Calculated properties

PET-MAD-S 1.6 (machine-learned potential) run on FeB-type HfSi, +3.38% [010]/[100] shear strain finished: total energy per atom referenced to zero strain = 7.982 meV per atom, shearing stress (τ) = 4.518 GPa
DFT-LDA run on CaP₂ in P2₁/m, #11 finished: calculated bandgap energy = 0.00 eV